Computed values

CFe3Pd (No. 221) by optB86b-vdW+SOC → net magnetic moment 1.42 μB per atom
NiPd4 (No. 139), -1% [110] uniaxial strain by r2SCAN-L → net magnetic moment 0.42 μB per atom
BiFe2NaO6 (No. 146) by OFR2 → net magnetic moment 0.72 μB per atom
Co2MnSn (No. 123) by DFT (PBEsol) → net magnetic moment 1.25 μB per atom [experimental value: Co2MnSn (Fm-3m): saturation moment per atom 1.27 μB]
Fe3V (No. 139) by r2SCAN+SOC (remark: doubtful) → net magnetic moment 1.47 μB per atom
SrRuFeB2 (I-4m2) by DFT (r2SCAN) → net magnetic moment 0.39 μB per atom
Al2Co2Ti (No. 139), at p = 2 GPa by r2SCAN-L → net magnetic moment 0.55 μB per atom
Co2Fe3 (C2/m), +2.4% biaxial strain in the (001) plane by DFT (LDA) → net magnetic moment 2.23 μB per atom
InMn2Sn (No. 123) by hybrid DFT (HSE06) (remark: not the ground state) → net magnetic moment 2.21 μB per atom
AgCoSc2 (No. 123), at p = 3 GPa by DFT (PBEsol) → net magnetic moment 0.08 μB per atom
AgInMn2Te4 (No. 121), ε_biax = +0.75% in the (001) plane by DFT (r2SCAN) → net magnetic moment 0.00 μB per atom
MnMo2Pt4V (No. 65), using the Ta2MnVPt4 cell parameters by DFT (r2SCAN) (remark: doubtful) → net magnetic moment 0.33 μB per atom
GdIrSi3 (I4mm) by hybrid DFT (HSE06) → net magnetic moment 1.39 μB per atom
LiCo2GaO4 (I-42m) by LDA+U (remark: not the ground state) → net magnetic moment 0.75 μB per atom
BaGeMn (No. 129), (100) biaxial strain, ε∥ = -3%, ε⊥ = 0 by r2SCAN+rVV10 → net magnetic moment 1.31 μB per atom
CoTeO (P4/nmm) by DFT (r2SCAN) → net magnetic moment 0.94 μB per atom